r2SCAN ΔSCF gives a Hf atom (bonded to 4 O at 2.02 to 2.22 Å and 1 Ti at 3.09 Å; 1.8 Å from the defect's centre; 2.5 Å into the monoclinic HfO2(001) from the electrode's outer plane) at an O vacancy (0.9 Å outside the electrode's outer plane) in a stack of m-HfO2(001) with TiN(111) top and bottom electrodes (remark: atoms' shifts narrowly missed their lab check; one small model of the interface; the oxide's binding energies are probably too high) a Hf 4f binding-energy shift from gaseous HfF4 (Fermi-level reference for the solid, vacuum-level reference for the gas) of -9.42 eV. transition-state theory with Eckart tunneling on ωB97M-V//ωB97X-D3(BJ) predicts that the gas-phase oxidative addition Pt(CH3)2 + HF → PtH(CH3)2F (remark: this method missed its lab check on rates; may be far slower at low pressure) has a log10 of the per-collision reaction probability at 100 °C in the high-pressure limit of -11.0, a log10 of the per-collision reaction probability at 200 °C in the high-pressure limit of -9.5, a log10 of the per-collision reaction probability at 300 °C in the high-pressure limit of -8.4 and a log10 of the per-collision reaction probability at 400 °C in the high-pressure limit of -7.6. hybrid DFT (HSE06) gives Bi_Zn in B4 zinc(II) oxide (charge +2, spin 1/2, about C3v symmetry, nucleus: Bi with 4 O at 2.10 to 2.11 Å, part of the defect, 2.1 Å from the atom with the most spin) (remark: the isotropic part lacks core polarization) an A_iso(²⁰⁹Bi) of 19480 MHz and an anisotropic ²⁰⁹Bi hyperfine constant b (A∥ = a + 2b) of 12.3 MHz. PBEsol ΔSCF on r2SCAN geometries predicts that B_Mg-B_Mg in magnesia (space group Fm-3m) (charge 0, atom: O with 1 B at 1.49 Å and 4 Mg at 1.98 to 2.29 Å, 1.5 Å from the defect) (remark: such values missed their lab check) has an EB(O 1s) − EB(O 1s, perfect crystal) of 0.64 eV. RPBE ΔSCF on r2SCAN+rVV10 geometries gives a Mo atom (in Cl4Mo; bonded to 4 Cl, and to 2 Ir of the surface) of the adsorbed product of the step MoCl5 → MoCl4* + Cl* on pristine Ir(111) (surface coverage 0.98 nm⁻²) (remark: not checked against measurements; the product may have lower forms; about the mean of a spin-split line; less sure for a transition metal in a compound) a vacuum-referenced Mo 3d5/2 binding-energy shift from Mo bonded to 6 C in gas-phase molybdenum hexacarbonyl (using the adsorbate-free surface's work function) of -0.64 eV. HISS predicts that a near-interface Ga vacancy, HfO2 on (110) GaAs (7.1 Å into the GaAs from interface 2, the lower (110) face of GaAs against HfO2, at a site bonded to 4 As, Fermi level at the VBM of GaAs, against α-Ga) (remark: one site in one model; the defect moves or rebonds away from this site; a hybrid's energy for a metal is a doubtful reference; not checked against measurements) has a formation energy of the +3 charge state of 3.13 eV, a formation energy of the +2 charge state of 3.66 eV, a formation energy of the +1 charge state of 3.67 eV and a formation energy of the 0 charge state of 4.75 eV. DFT (r2SCAN) gives Zn2SnO4 (P4122) doped with 3.1×10^21 cm^-3 Al on Zn sites (12.5% substitution) (periodic dopant array (neutral), site among 6 O, lattice not relaxed for doping (undoped r2SCAN)) (remark: the same calculation in HSE06 missed its lab check) a SOC-induced change in the optical effective mass (undoped host, rigid-band approximation, same electron concentration) of 0.0 %. DFT (r2SCAN) gives an O atom (bonded to 2 In and 1 Ga at 1.84 to 2.14 Å) in amorphous oxide with a metal composition of In:Ga:Zn = 10:1:1 (quenched, defect-free, sample ID 5) (remark: such values missed their lab check; a learned potential made the glass) a ¹⁷O C_Q of 4.68 MHz and an asymmetry parameter of the nuclear quadrupole interaction of 0.23. PBEsol on HSE06 geometries predicts that an O vacancy (charge 0; 3.8 Å into the amorphous Al2O3 from the interface; nearest its centre are Al at 1.3 Å, Al at 1.5 Å and O at 2.4 Å) in a stack of Al2O3/Si(001) (remark: atoms' shifts narrowly missed their lab check; one small model of the interface; includes a wider rearrangement of the stack) has a defect-induced Al 2p BE shift in the initial-state approximation (one atom, 3.1 Å from the defect center) of -0.37 eV, a defect-induced Al 2p BE shift in the initial-state approximation (one atom, 3.3 Å from the defect center) of -0.37 eV, a defect-induced Al 2p BE shift in the initial-state approximation (one atom, 3.4 Å from the defect center) of -0.18 eV, a defect-induced Al 2p BE shift in the initial-state approximation (one atom, 3.7 Å from the defect center) of 0.07 eV and a defect-induced O 1s BE shift in the initial-state approximation (one atom, 3.8 Å from the defect center) of -0.05 eV. rev-vdW-DF2 predicts that the bond scission of adsorbed SiClN(CH3)2 that gives N(CH3)2* and SiCl* on the Si-terminated (110) surface of Mo5Si3 (remark: not checked against measurements) has an energy change of the surface reaction, each species adsorbed on its own of -0.33 eV. PBEsol on HSE06 geometries predicts that Si_Ga-Li_Ga in monoclinic gallia (charge +1, spin 1, on the Ga site with 4 O at a mean 1.84 Å and the Ga site with 4 O at a mean 1.84 Å, about C1 symmetry, nucleus: Li with 4 O at 1.84 to 1.97 Å, part of the defect, 1.97 Å from the atom with the most spin) has an a_iso(⁷Li) of -2.29 MHz, an anisotropic ⁷Li hyperfine constant b (A∥ = a + 2b) of -1.18 MHz, a nuclear quadrupole coupling constant of lithium-7 of -0.12 MHz and a net unpaired spin inside the atomic Voronoi polyhedron of -0.005 electrons. PBEsol ΔSCF on r2SCAN geometries predicts that Hf on Si's site next to interstitial O in β-Si3N4 (space group P63/m) (charge -2, atom: Hf with 5 N at 2.00 to 2.95 Å and 1 O at 2.05 Å, part of the defect) (remark: such values missed their lab check, which had only other elements; the frozen core may make Hf's shifts 10 to 20% too large) has a Hf 4f core-level shift with respect to Hf_Si in the 0 charge state of -1.04 eV. DFT (r2SCAN) predicts that a Ga atom (neighbours O at 1.84, 1.89 and 1.91 Å; nearest metal Ga at 2.76 Å; 1.7 Å from the defect) with the most spin in its sphere at an O vacancy (charge +1; the missing O was bonded to 1 Ga and 3 Zn; nearest metals Ga at 1.7 Å, Zn at 2.0 Å, Zn at 2.6 Å, Zn at 2.8 Å and Ga at 3.2 Å) in amorphous gallium-zinc oxide (1:5 Ga:Zn) (remark: not checked against measurements; a learned potential made the glass; this method's Ga and In couplings were 30 to 70% too small in two measured radicals; the isotropic part lacks core polarization; this form is never the stable one in HSE06) has an isotropic average Tr(A)/3 of the ⁶⁹Ga hyperfine tensor of 1988 MHz, a ⁶⁹Ga hyperfine tensor eigenvalue closest to zero of 1914 MHz, a principal ⁶⁹Ga HFCC (middle in magnitude) of 1916 MHz and a largest-magnitude principal value of the ⁶⁹Ga hyperfine tensor of 2135 MHz. hybrid DFT (HSE06) gives an N atom (bonded to 4 Si at 1.78 to 1.95 Å; 3.5 Å from the defect's centre; 3.5 Å into the amorphous Si3N4 from the interface at the metal face (0001) of Al0.25Ga0.75N) at an N vacancy (charge +3; 5.3 Å into the amorphous Si3N4 from the interface at the N face (000-1) of Al0.25Ga0.75N) in a stack of Si3N4/Al0.25Ga0.75N (polar faces) (remark: one small model of the interface; includes a wider rearrangement of the stack; atoms move off their sites) a ground-state intrinsic atomic orbital (IAO) charge on the nitrogen atom of -1.02 e. HISS gives Cu on Y's site in cubic Y2O3 (space group Ia-3) (on the Y site with 6 O neighbours at a mean 2.28 Å, net spin 1 μB at charge -1 and 0 μB at charge -2) (remark: it has rearranged away from the named sites; the host also self-traps holes; such barriers missed their lab check, and real ones can be far lower) a Marcus barrier for hole capture in charge state -2 of 0.86 eV. r2SCAN+rVV10 on rescaled rev-vdW-DF2 geometries predicts that substitutional H at a site 3.7 Å below the Rh(100) surface (vacancy formation included, H at the side of the vacancy) (remark: the same calculation in rev-vdW-DF2 missed its lab check on pure metals) has a substitution energy of H for Rh, H from gaseous ½ H2, Rh returned to solid Rh of 1.83 eV. rev-vdW-DF2 gives Si-terminated Mo3Si(110) with 8.9 O per nm² preadsorbed plus a further adsorbed O atom (surface cell area 1.35 nm²) (remark: the surface itself rearranges; the layer has a lower arrangement that the search missed) a d_min(O–Si), adsorbate O to surface Si of 1.71 Å. DFT (PBEsol) predicts that Ca_i in ZB gallium(III) arsenide (most stable configuration on the diffusion path) (remark: the same calculation in r2SCAN missed its lab check) has a diagonal component of the isotropic elastic dipole tensor, P11 = P22 = P33 (charge state +2, EF at VBM, positive for lattice expansion) of 12.1 eV. hybrid DFT (HSE06) gives Cr_Sn in rutile stannic oxide (space group P4_2/mnm) (charge +2, spin 1, about C2v symmetry, nucleus: O with 2 Sn at 2.21 Å and 1 Cr at 2.26 Å, 2.26 Å from the atom with the most spin) a p-projected spin magnetization within the atom's PAW sphere of 0.731 electrons. LAK on r2SCAN geometries gives anatase TiO2 (I41/amd) with a 6.25% Ta fraction on the Ti sublattice (1.8×10²¹ cm⁻³) (neutral dopants in a periodic supercell, undoped r2SCAN lattice parameters, without SOC) (remark: not checked against measurements) an electron–dopant scattering potential (rms matrix element × cell volume) for states 0.66 Å⁻¹ apart and 0.12 eV from the band edge of 3 eV Å³. ωB97M-V/SMD//B3LYP-D4 gives the aqueous cleavage of the Sn-O bond of Sn(OH)3-OIn(OH)2(H2O) (a cluster model of an oxide of In, Ga, Zn or Sn, such as IGZO or ITO) by F⁻ (3 further explicit waters, etchant at 1 mol/L, a path on which the metal first binds the new group) (remark: this method missed its lab check; the change with temperature is unreliable; the metal has fewer neighbors than in many solids, so may react far more easily than its film; the metal may hold too few waters; ωB97M-V's barriers on metals are below measured ones; forms with a further bridge, which can be much lower, were left out) a ΔG‡ at 80 °C (maximum rise in G from the reactants or any prior minimum) of 59.2 kJ/mol and a log10(k_Eyring/s⁻¹) per bond at 80 °C with 1 mol/L etchant of 4.1. PBE0-D3(BJ)/SMD//B3LYP-D4 with no outer waters predicts that the aqueous conversion of [Y(C2H5O7P2)(H2O)6] (square antiprismatic, singlet, ligand bound by 2 phosphoryl O, protonated at alcohol O and phosphoryl O) to [Y(C2H5O7P2)(H2O)4] (capped trigonal prismatic, singlet, ligand bound by 3 phosphoryl O, protonated at alcohol O and phosphoryl O) (balanced by liquid water; ligand, in any protonation state: 1-hydroxyethane-1,1-diphosphonate) (remark: not checked against measurements) has a standard Gibbs energy change at 25 °C of 4.5 kJ/mol. rev-vdW-DF2 predicts that the band of the twist of SiH2 bonded to N and O (one mode per cell) at the reacting site before the step O-SiH2(NEt2)* + H2O → O-SiH2(OH)* + HNEt2 (earlier: SiH2(NEt2)2 binds at O-H and loses NEt2 as HNEt2) on amorphous InGaZnO4 with 6.9 OH per nm² (1.2 nm² cell) (remark: such values missed their lab check in r2SCAN+rVV10; one small patch, and a learned potential made the glass) has an ω_harm of 809 cm^-1. r2SCAN+rVV10 predicts that the reaction Si-O + CH3OH → Si-OCH3 + H-O of one molecule with one Si-O bond in organosilicate glass (SiCOH) with CH3/Si = 1/3 (Si30C10O55H30 model) (at the saddle point for breaking a typical 1.6 Å bond between the Si under attack (4 O neighbors) and the leaving O (2 Si neighbors, bond angle 147°)) (remark: the glass is a bond-switching model; leaves out any barrier to the bond's final parting) has a Bader charge on the attacked Si atom of 3.26 e, a leaving O Bader charge of -1.54 e, a Bader charge of the oxygen from the molecule of -1.34 e and a Bader effective charge of the H atom that undergoes transfer of 0.64 e. DFT (r2SCAN) gives monolayer NbOFCl (NbOI2 type, ordered Cl/F bridges, metals paired across the chlorine bridges) (paraelectric phase, on the ferroelectric lattice) (remark: not checked against measurements) an E_rel (reference: polar structure) of 37.59 meV per 8-atom cell. DFT (LDA) gives single-layer HfOBr2 with the NbOI2-type structure (optimized from a polar starting geometry) (remark: not checked against measurements; it has no polar well) a lattice constant along the metal-oxygen chain axis of 3.917 Å, a lattice vector length along the halogen-bridged axis of 7.548 Å, an out-of-plane distance Δz between the two surface atomic planes of 3.74 Å and a metal-metal distance alternation across the halogen bridges, long minus short of 0.000 Å. r2SCAN+rVV10//rev-vdW-DF2 gives the reaction Ti(N(CH3)2)3(Cp)* → Ti(CH3NCH2)(N(CH3)2)2(Cp)* + H* on Si-terminated C54-TiSi2(111) precovered with 17.6 Ti per nm² (surface cell area 1.82 nm²) (remark: the same calculation in rev-vdW-DF2 missed its lab check on clean surfaces' barriers; the program warned about an electronic state; an adsorbed state may be short-lived) an activation energy from the adsorbed reactant of 0.45 eV. ωB97X-D3(BJ) predicts that the transition state of the gas-phase oxidative addition TaHCp2 + HF → TaH2Cp2F (S = 0 pathway) has a F-H distance (breaking bond) of 1.10 Å, a Mayer bond index of the breaking F···H bond of 0.52, a Ta···F separation in the nascent bond of 2.33 Å, a forming-bond Ta-F Mayer BO of 0.35, a Ta···H separation in the nascent bond of 1.92 Å and a forming-bond Ta-H Mayer BO of 0.34. r2SCAN-D4//ωB97X-D3(BJ) predicts that the gas-phase abstraction Sc(Me-amd)Cp2 + OH → Sc(CH3NC(CH2)NCH3)Cp2 + H2O (Me-amd: N,N'-dimethylacetamidinate) (remark: the same calculation in ωB97M-V missed its lab check on transition metals' reaction enthalpies) has an enthalpy of reaction at 298 K of -99.9 kJ/mol. r2SCAN+rVV10 predicts that the etch step (*Ge)(*GeH)2Ge(NH2) + HCl(g) → (*Ge)(*GeH)GeCl(NH2) + *GeH2 (HCl breaking the Ge-Ge chain bond) on H-terminated Ge(110) (one H per surface Ge atom) (1.36 nm² surface cell) has a r(Ge–Cl) (newly formed bond, product) of 2.24 Å and a r(Ge–H) (newly formed bond, product) of 1.54 Å. PBEsol on HSE06 geometries predicts that V_B-N_B in h-boron nitride (at the measured lattice, charge -2, spin 1/2, about C1 symmetry, nucleus: N with 3 B at 1.43 to 1.46 Å, 2.85 Å from the atom with the most spin) has a ¹⁴N isotropic hyperfine coupling constant of -0.17 MHz, a ¹⁴N dipolar HFCC A_dip (A∥ = A_iso + 2A_dip) of 1.72 MHz, an e²Qq/h (¹⁴N) of 0.09 MHz and a net unpaired spin inside the atomic Voronoi polyhedron of 0.033 electrons. PW6B95-D3(BJ)//ωB97X-D3(BJ) predicts that the entrance complex for the Al(CH2)(CH3)2 + HF abstraction channel of the gas-phase F + Al(CH3)3 reaction (doublet spin state) (remark: not checked against measurements) has an enthalpy at 298 K with respect to the infinitely separated reactants of -351.8 kJ/mol.